Computed values

Al4As3P (P-43m) by PBE -> mass density 3.304 g/cm^3, mean distance to the closest neighbouring atom 2.435 Å, a 5.675 Å, mean distance d_avg of the 4 nearest atoms from the Al site 2.458 Å
AgNaSe (Pnma) by PBE -> mass density 5.294 g/cm^3, mean distance to the closest neighbouring atom 2.832 Å, a 7.401 Å, length of lattice vector b 4.335 Å, unit-cell parameter c 8.205 Å, mean distance d_avg of the 14 nearest atoms from the Na site 3.343 Å
KMnH3 (Pm-3m) by PBEsol -> mass density 2.756 g/cm^3, mean distance to the closest neighbouring atom 2.102 Å, a 3.882 Å, mean distance d_avg of the 12 nearest atoms from the K site 2.745 Å
AgCuS (Cmcm), at 15 GPa by PBEsol -> mass density 8.309 g/cm^3, mean distance to the closest neighbouring atom 2.414 Å, shortest Cu–X distance (X in the first shell) 2.257 Å, maximum first-shell Cu–neighbour separation r_max 2.257 Å, relative volume variation -22.84 %; vs measured: AgCuS (stromeyerite, Cmcm) at ambient pressure: density 6.33 g/cm³ (calculated from X-ray cell)
V6AlSiC4 (P-6m2) by PBEsol -> mass density 5.404 g/cm^3, mean distance to the closest neighbouring atom 2.110 Å, a 2.890 Å, unit-cell parameter c 17.37 Å, average V-site bond length (first coordination sphere) 2.028 Å
Ge5SiN8 (F-43m), biaxial ε_∥ = -1%, (001) plane by PBE -> mass density 6.080 g/cm^3, mean distance to the closest neighbouring atom 1.889 Å, shortest Ge–X distance (X in the first shell) 1.888 Å, maximum first-shell Ge–neighbour separation r_max 2.043 Å, lattice strain Δd/d_0 of the (001) planes 0.811 %
MgCd3S2Se2 (P3m1) by PBEsol -> mass density 4.690 g/cm^3, mean distance to the closest neighbouring atom 2.534 Å, a 4.183 Å, unit-cell parameter c 13.63 Å, mean distance d_avg of the 4 nearest atoms from the Cd site 2.586 Å
NaCl-type CuCl by PBEsol -> mass density 5.246 g/cm^3, mean distance to the closest neighbouring atom 2.502 Å, a 5.005 Å, mean distance d_avg of the 6 nearest atoms from the Cu site 2.502 Å; vs measured: CuCl (nantokite, F-43m): density 4.14 g/cm³ (measured specific gravity)
Rb2CdSnBr6 (P4/mmm) by PBE -> mass density 3.888 g/cm^3, mean distance to the closest neighbouring atom 3.030 Å, a 5.757 Å, unit-cell parameter c 11.36 Å, mean distance d_avg of the 6 nearest atoms from the Cd site 2.824 Å
C (Fd-3m) by rVV10 -> mass density 3.465 g/cm^3, mean distance to the closest neighbouring atom 1.552 Å, a 3.584 Å, minimum distance from C to any other atom 1.552 Å; vs measured: density 3.5 g/cm³ (diamond, 300 K), a = 3.57 Å (cubic, 298 K)
Mg4Cd3O7 (R-3m) by PBE -> mass density 5.735 g/cm^3, mean distance to the closest neighbouring atom 2.227 Å, a 3.146 Å, unit-cell parameter c 55.37 Å, mean distance d_avg of the 6 nearest atoms from the Cd site 2.344 Å
HgAlW2O8 (C2/c) by PBEsol -> mass density 8.719 g/cm^3, mean distance to the closest neighbouring atom 1.897 Å, a 9.548 Å, length of lattice vector b 11.42 Å, unit-cell parameter c 5.053 Å, conventional unit-cell parameter β 91.41 °